Computed values

| formula | space group | case | method | remark | result |
|---|---|---|---|---|---|
| Cd3ZnO4 | Pmn2_1 | Al-for-Zn substitution, at the allowed chemical potentials that minimize its formation energy | r2SCAN with HSE06 band edges | further charges may be stable; Its formation energy is below zero at every Fermi level, so either the crystal takes up this defect in bulk, or a competing phase that would limit it isn't listed | ΔEf(q = 0) with the Fermi energy at the VBM -0.85 eV |
| Hf2FeIr | P4/mmm | - | r2SCAN+SOC | - | magnetocrystalline anisotropy coefficient 0.078 MJ/m³; anisotropy energy E_ani 0.032 meV per magnetic atom |